Simulation summary

Crystal; Symmetry; Case; Functional; Remark; Result; measured
AuHfPtZn; F4̄3m; -; r²SCAN; -; "D_calc 15.63 g/cc; mean NN distance 2.800 Å; lattice parameter along the a axis 6.466 Å; mean Au-site bond distance (CN = 12) 2.944 Å"; -
Ga₂Mg; C2/c; -; GGA-PBEsol; -; "D_calc 4.953 g/cc; mean NN distance 2.851 Å; lattice parameter along the a axis 8.726 Å; lattice parameter b 5.069 Å; c-axis length 6.542 Å; lattice angle β of the conventional cell 130.6 °"; -
D03 Mn3Ga; Fm-3m; -; r²SCAN; "not the ground state; doubtful"; "D_calc 7.422 g/cc; mean NN distance 2.573 Å; lattice parameter along the a axis 5.943 Å; mean Mn-site bond distance (CN = 8) 2.573 Å"; "Mn3Ga (D0_3, Fm-3m): a = 5.91 Å (cubic, out-of-plane parameter, film on V (001)); Mn3Ga (tetragonal, I4/mmm): density 7184 kg/m³, or 7.184 g/cm³ (300 K, from X-ray cell)"
HKO₂Se; P2₁/m; -; GGA-PBEsol; -; "D_calc 3.017 g/cc; mean NN distance 1.847 Å; lattice parameter along the a axis 4.012 Å; lattice parameter b 6.178 Å; c-axis length 6.842 Å; lattice angle β of the conventional cell 101.3 °"; -
AlF₆Ta; Fm3̄m; -; HSE; -; "D_calc 2.781 g/cc; mean NN distance 2.002 Å; lattice parameter along the a axis 9.161 Å"; -
Cd₃O₄Zn; P4̄3m; +1% biaxial strain in the (110) plane; HSE; -; "D_calc 6.359 g/cc; mean NN distance 2.076 Å; smallest first-neighbour distance of oxygen 2.002 Å; distance from O to its farthest first-shell neighbor 2.201 Å; strain perpendicular to the (110) plane -1.118 %"; -
Au2Pd2SnSb; I4mm; -; r²SCAN; -; "D_calc 12.20 g/cc; mean NN distance 2.753 Å; lattice parameter along the a axis 4.195 Å; c-axis length 13.10 Å; mean Pd-site bond distance (CN = 12) 2.884 Å"; -
Mg₅SSe₄; R3m; -; r²SCAN; -; "D_calc 3.052 g/cc; mean NN distance 2.534 Å; lattice parameter along the a axis 4.163 Å; c-axis length 51.04 Å; mean Mg-site bond distance (CN = 4) 2.551 Å"; -
N₄TaTiZr₂; Pmm2; -; r²SCAN; -; "D_calc 8.804 g/cc; mean NN distance 2.201 Å; lattice parameter along the a axis 3.066 Å; lattice parameter b 5.414 Å; c-axis length 5.310 Å; mean Ta-site bond distance (CN = 6) 2.186 Å"; -
N₃RuTaV; P3; -; r²SCAN; -; "D_calc 9.957 g/cc; mean NN distance 2.024 Å; lattice parameter along the a axis 5.098 Å; c-axis length 5.558 Å; mean first-shell distance ⟨R⟩ for the Ru site 2.090 Å"; -
zinc monoselenide; -; +0.5% uniaxial strain along [110]; r²SCAN; -; "D_calc 5.264 g/cc; mean NN distance 2.453 Å; smallest first-neighbour distance of selenium 2.453 Å; distance from Se to its farthest first-shell neighbor 2.456 Å; average strain perpendicular to the loading direction -0.147 %"; unstrained ZnSe (F-43m): density 5.266 g/cm³
Ag₃S₂SbTe₂; C2; -; r²SCAN; -; "D_calc 5.635 g/cc; mean NN distance 2.552 Å; lattice parameter along the a axis 13.39 Å; lattice parameter b 6.068 Å; c-axis length 6.152 Å; lattice angle β of the conventional cell 115.7 °"; -